[PET-OMat-S (machine-learned potential)] Zn3Hg2S2Se3 [R3m]: bulk modulus = 53 GPa
[SevenNet-l3i5 (machine-learned potential)] SnMoS2Te2 [Imm2]: bulk modulus = 16 GPa